{"formula": "rock-salt HfN", "case": "(001) surface plane, slab thickness = 11.3 Å", "xc": "DFT (r2SCAN)", "remark": "doubtful: it includes the strain energy of another functional's geometry", "surface energy [J/m2]": 1.74}